hybrid DFT (HSE06) predicts that PbSr4Se5(100) (#87) (19.6 Å slab) has a calculated band gap of 2.49 eV.

DFT (r2SCAN) predicts that Pd8Ru (#139) has a magnetic moment of 0.66 μB per atom.